Y3Sb2Te [P-3m1] by r2SCAN meta-GGA → ab-plane electron-phonon resistivity at room temperature 20.65 uOhm cm, 300 K lattice-scattering resistivity along c 26.74 uOhm cm, electron-phonon coupling strength λ 0.215, average distance an electron travels between collisions at room temperature 12.32 nm